optB88-vdW//rev-vdW-DF2 gives the reaction RhCp(CO)2* → Rh(CO)2* + (Cp)* on Rh(211) precovered with 1.7 (Cp) per nm² (1.78 nm² cell) (remark: the same calculation in rev-vdW-DF2 missed its lab check on clean surfaces' barriers; the layer rearranges into a higher form than its reference, and a lower one may exist; the search may have missed a lower arrangement of the layer; the clean surface's value is doubtful) a change in transition-state energy from the clean surface, with both energies relative to the gas of 0.84 eV.
r²SCAN+rVV10//rev-vdW-DF2 predicts that the reaction Ru(dmbd)(CO)3* → Ru(CH3C(CH2)C(CH2)CH2)(CO)3* + H* on Ru(10-15) precovered with 11.8 H per nm² (1.69 nm² cell, dmbd: 2,3-dimethylbutadiene) (remark: the same calculation in rev-vdW-DF2 missed its lab check on clean surfaces' barriers; the clean surface was searched harder than the layer; it binds differently on the clean surface) has a change in transition-state energy from the clean surface, with both energies relative to the gas of 3.35 eV.
rev-vdW-DF2 predicts that N<sub>2</sub>H<sub>4</sub>* + I* → NH<sub>2</sub>NH* + HI* on Mo(321) predosed to 5.4 I per nm² (periodic surface cell of 1.11 square nanometres) (remark: this method missed its lab check on clean surfaces' barriers; the layer rearranges into a higher form than its reference, and a lower one may exist; it binds differently on the clean surface) has a change in transition-state energy from the clean surface, with both energies relative to the gas of 1.51 eV.
r²SCAN+rVV10//rev-vdW-DF2 gives Ir(CH<sub>2</sub>CHCH<sub>2</sub>)<sub>3</sub>* → Ir(CH<sub>2</sub>CHCH<sub>2</sub>)<sub>2</sub>(CH<sub>2</sub>CHCH)* + H* on Ir(111) already carrying 5.6 × 10¹⁴ NH/cm² (periodic surface cell of 1.61 square nanometres) (remark: the same calculation in rev-vdW-DF2 missed its lab check on clean surfaces' barriers; the layer has a lower arrangement that the search missed; the search may have missed a lower arrangement of the layer; the clean surface was searched harder than the layer; it binds differently on the clean surface) a change in transition-state energy from the clean surface, with both energies relative to the gas of 1.29 eV.
optB88-vdW//rev-vdW-DF2 predicts that the Al(C<sub>2</sub>H<sub>5</sub>)<sub>3</sub>* → Al(C<sub>2</sub>H<sub>5</sub>)<sub>2</sub>* + C<sub>2</sub>H<sub>5</sub>* step on a mixed Al/Sc-terminated Al<sub>3</sub>Sc(111) slab carrying 3.4 co-adsorbed N(CH<sub>3</sub>)<sub>2</sub> per nm² (periodic surface cell of 1.16 square nanometres) (remark: the same calculation in rev-vdW-DF2 missed its lab check on clean surfaces' barriers; the layer rearranges into a higher form than its reference, and a lower one may exist; it binds differently on the clean surface) has a change in transition-state energy from the clean surface, with both energies relative to the gas of 1.36 eV.
RPBE//rev-vdW-DF2 gives the reaction AlH3(N(CH3)3)* → AlH2(N(CH3)3)* + H* on Al-terminated θ-CuAl2(001) precovered with 2.2 hfac per nm² (1.83 nm² cell, hfac: hexafluoroacetylacetonate) (remark: the layer has a lower arrangement that the search missed; counts from the reactant's rearranged layer; the top may be too high, as its layer is in a higher form than the reactant's; the search may have missed a lower arrangement of the layer; the clean surface's cell may differ in width) a change in transition-state energy from the clean surface, with both energies relative to the gas of 0.44 eV.